Simulation summary

| crystal | symmetry | theory | result |
|---|---|---|---|
| In9Ga2Sn | P4/mmm, #123 | r2SCAN | (ρλ)_max (worst transport axis) 9.69 ×10⁻¹⁶ Ω m² |
| Mg5RhCu | Cmcm, #63 | r2SCAN | (ρλ)_max (worst transport axis) 19.3 ×10⁻¹⁶ Ω m² |
| YMg6Ag6 | Immm | r2SCAN | (ρλ)_max (worst transport axis) 15.9 ×10⁻¹⁶ Ω m² |
| Fe2HfSb | P6_3/mmc, #194 | r2SCAN | (ρλ)_max (worst transport axis) 51.3 ×10⁻¹⁶ Ω m² |
| RuSnSb6 | C2/m, #12 | r2SCAN+rVV10 | (ρλ)_max (worst transport axis) 141 ×10⁻¹⁶ Ω m² |
| MgAg6In5 | C2/m | r2SCAN | (ρλ)_max (worst transport axis) 14.0 ×10⁻¹⁶ Ω m² |
| PtCrSe4 | C2/m, #12 | r2SCAN+rVV10 | (ρλ)_max (worst transport axis) 47.7 ×10⁻¹⁶ Ω m² |
| Ni3Pt4Si | I4/mmm | r2SCAN | (ρλ)_max (worst transport axis) 12.5 ×10⁻¹⁶ Ω m²; transport spin polarization Pt 54 % |
| AgTa2Te4 | Pm, #6 | r2SCAN+rVV10 | (ρλ)_max (worst transport axis) 69.6 ×10⁻¹⁶ Ω m² |
| Ti8InSb2 | C2/m, #12 | r2SCAN | (ρλ)_max (worst transport axis) 63.5 ×10⁻¹⁶ Ω m² |
| Pd12Au3Ga | P4/mmm | r2SCAN | (ρλ)_max (worst transport axis) 9.76 ×10⁻¹⁶ Ω m²; transport spin polarization Pt 4 % |
| Pd4In3Al | R3, #146 | r2SCAN | (ρλ)_max (worst transport axis) 15.1 ×10⁻¹⁶ Ω m² |
| WRhIr2 | Amm2, #38 | r2SCAN | (ρλ)_max (worst transport axis) 12.9 ×10⁻¹⁶ Ω m² |
| Hf3Ti7Ga3Sb3 | P-62m, #189 | r2SCAN | (ρλ)_max (worst transport axis) 35.5 ×10⁻¹⁶ Ω m² |
| Ti6NbPt5 | P2/m, #10 | r2SCAN | (ρλ)_max (worst transport axis) 31.3 ×10⁻¹⁶ Ω m² |
| FeNi14Si | P4/mmm, #123 | r2SCAN | (ρλ)_max (worst transport axis) 10.6 ×10⁻¹⁶ Ω m²; transport spin polarization Pt 67 % |
| ErRh3Si2 | Imma, #74 | r2SCAN | (ρλ)_max (worst transport axis) 70.9 ×10⁻¹⁶ Ω m² |
| Ti2ZnSb3 | P-4m2, #115 | r2SCAN | (ρλ)_max (worst transport axis) 48.6 ×10⁻¹⁶ Ω m² |
| Ti2O | Cmcm | r2SCAN | (ρλ)_max (worst transport axis) 35.3 ×10⁻¹⁶ Ω m² |
| NbPt6Sn | P4/mmm, #123 | r2SCAN | (ρλ)_max (worst transport axis) 19.4 ×10⁻¹⁶ Ω m² |
| Ca3Ga3Si | C2/m, #12 | r2SCAN | (ρλ)_max (worst transport axis) 54.4 ×10⁻¹⁶ Ω m² |
| Ba6PdPt2Au | R3 | r2SCAN | (ρλ)_max (worst transport axis) 41.7 ×10⁻¹⁶ Ω m² |
| Mg2Ni3Sn | P63/mmc | r2SCAN | (ρλ)_max (worst transport axis) 22.1 ×10⁻¹⁶ Ω m² |
| Tl3Pb2CeTe6 | C2/m, #12 | r2SCAN+rVV10 | (ρλ)_max (worst transport axis) 71.8 ×10⁻¹⁶ Ω m² |
| La2Y3Ir2 | C2/m, #12 | r2SCAN | (ρλ)_max (worst transport axis) 24.2 ×10⁻¹⁶ Ω m²; transport spin polarization Pt 0.0 % |
| Sc4GeTe2Se | P2/m | r2SCAN | (ρλ)_max (worst transport axis) 37.0 ×10⁻¹⁶ Ω m² |
| Zr4CoGe | P4/mcc, #124 | r2SCAN | (ρλ)_max (worst transport axis) 24.9 ×10⁻¹⁶ Ω m²; transport spin polarization Pt 3 % |
| K5BaI6 | C2/m, #12 | r2SCAN+rVV10 | (ρλ)_max (worst transport axis) 59.3 ×10⁻¹⁶ Ω m² |
| Ni3Si2 | Cmcm, #63 | r2SCAN | (ρλ)_max (worst transport axis) 42.6 ×10⁻¹⁶ Ω m² |
| Au6Zn2In | C2/m, #12 | r2SCAN | (ρλ)_max (worst transport axis) 13.4 ×10⁻¹⁶ Ω m² |
| La3In4 | Immm | r2SCAN | (ρλ)_max (worst transport axis) 94.3 ×10⁻¹⁶ Ω m²; transport spin polarization Pt 14 % |
| Y3Se | R-3m | r2SCAN+rVV10 | (ρλ)_max (worst transport axis) 61.6 ×10⁻¹⁶ Ω m² |